We ran PBE+D3(BJ) on MoSeTe (#160) and found that its V/N is 21.9 Å³ per atom.

When Pt substituting for Cr in CaCr2O4 (I41/amd) (1 in 8) is calculated with DFT (LDA), the M_tot per cell is 20 Bohr magnetons and the maximum atom-resolved spin moment is 2.822 Bohr magnetons.

When 2H-WTe2 (#194) is calculated with rev-vdW-DF2, the V/N is 25.7 Å³ per atom.

We ran DFT-PBE on the (110) monoclinic CoGe surface (#12) (10.7 Å film) and found that its density of states within about 0.2 eV of the Fermi energy is 0.807 states/eV per atom.

When the (11-20) ordered Mg0.25Cd0.25Zn0.5S surface (#156) (7.8 Å film) is calculated with DFT-PBEsol, the surface energy is 0.45 J m-2.

When the (001) B1 LaAs surface (6.1 Å film) is calculated with revPBE (remark: doubtful: it includes the strain energy of another functional's geometry), the surface energy is 0.46 J m-2.

When a mercury-for-gallium substitution (Hg_Ga) in GaCu2ScO4 (#164) (1 in 4) is calculated with DFT-r2SCAN, the computed largest Eg near the Fermi energy is 1.201 eV and the computed E_LUMO − E_HOMO is 0.000 eV.

When an isolated sheet of HfSSe is calculated with DFT-PBE (remark: doubtful), the ionization potential (IP) is 5.94 eV.

When the (001) rutile-type SiO2 surface (6.7 Å film) is calculated with DFT-PBE, the E_vac − E_CBM is 4.64 eV. In the lab, SiO2 (amorphous) shows an electron affinity of 0.9 eV (300 K, approximate).

When the (11-20) Cd2CaAs2 surface (#164) (6.7 Å film) is calculated with BLYP (remark: doubtful: it includes the strain energy of another functional's geometry), the surface energy is 0.45 J m-2.

When Bi substituting for Ti in Ti2HfCN2 (Immm) (under -0.8% of biaxial strain in the (100) plane (on the ordered crystal's own axes), 10% Bi) is calculated with DFT-PBEsol, the density of states within about 0.4 eV of the Fermi energy is 0.301 states/eV per atom.

When a neutral oxygen interstitial (O_i) in ordered Sc0.5In0.5N (#123) (32-atom cell) is calculated with DFT-HSE06, the computed largest Eg near the Fermi energy is 1.755 eV and the computed E_LUMO − E_HOMO is 1.755 eV.

When a neutral oxygen interstitial (O_i) in L12 Pt3Ni (32-atom cell) is calculated with DFT-HSE06 (remark: doubtful: the k-mesh, or the interpolation on it, may be too coarse), the M_tot per cell is 17.52 Bohr magnetons and the maximum atom-resolved spin moment is 1.489 Bohr magnetons.

We ran AM05 on the (010) SnGe4Si surface (#44) (6.2 Å film, hydrogen-capped) (remark: doubtful: it includes the strain energy of another functional's geometry) and found that its E_surf with the bulk solid and H2 molecules as reference states is 0.334 J m-2.

When the neutral tellurium self-interstitial (Te_i) in Al2CTe (#160) (28-atom cell, from the pure elements) is calculated with MACE-MPA-0+D3(BJ) (machine-learned potential), the E_f is 1.76 eV.

When Ga2Li2S3O (#7) is calculated with WC (remark: doubtful: it includes the strain energy of another functional's geometry), the mixing energy relative to LiGaO2 and LiGaS2 in the Pna21 structure is 22.03 meV/atom.